Formula	Space group	Functional	Remark	DOS near E$_{F}$ (about ±0.2 eV) [states/eV per atom]	Spin polarization near the Fermi level [%]
EuSiSb$_{2}$	P3m1, #156	PBEsol	doubtful	0.872	32.62